Simulation summary

Within r2SCAN+rVV10, a (11-20)-oriented surface of KBiSSe (space group R3m, #160) (4.2 Å film) is found to have a CBM depth below vacuum of 2.14 eV.

A (11-20) film of RbBS2 (about 8 Å thick, with Na for the outermost Rb) was studied in sX-LDA, where its CBM depth below vacuum equals 2.13 eV.

A (11-20)-oriented surface of Y2ScN3 (space group P-3m1, #164) (5.0 Å film) was studied in r2SCAN+SOC, where its CBM depth below vacuum equals 2.66 eV.

A (110)-oriented surface of BeHgS2 (space group I-42d, #122) (3.8 Å film) was studied in DFT (r2SCAN), where its CBM depth below vacuum equals 3.85 eV.

A (11-20)-oriented surface of Ta2RuNiSi2 (space group R3m, #160) (4.1 Å film) was studied in hybrid DFT (HSE06), where its CBM depth below vacuum equals 4.13 eV.

Nitrogen at the phosphorus position in a sheet of CrPO5 (1 in 4) was studied in r2SCAN+rVV10, where its CBM depth below vacuum equals 5.69 eV.

A (010)-oriented surface of NaMn3O6 (space group C2/m, #12) (12.6 Å film) was studied in HISS, where its CBM depth below vacuum equals 3.50 eV.

Within AM05, the (100) surface of MgLaNO (space group Pca21) (5.7 Å film) is found to have a CBM depth below vacuum of 0.92 eV.

A sheet of Sc2O2ClBr was studied in HSEsol (remark: doubtful), where its CBM depth below vacuum equals 3.46 eV.

The (100) surface of LaZnSi (space group I-4m2) (8.5 Å film) was studied in DFT (LDA) (remark: doubtful: the k-points may have missed a band edge, or a crossing of bands), where its CBM depth below vacuum equals 3.49 eV.

A sheet of stibnite antimony trisulfide (2 layers) was studied in HSE06@PBE, where its CBM depth below vacuum equals 3.88 eV.

Within MS1, a (110)-oriented surface of sodium gallate (NaGaO2) (space group I-42d, #122) (7.3 Å film) is found to have a CBM depth below vacuum of 2.94 eV.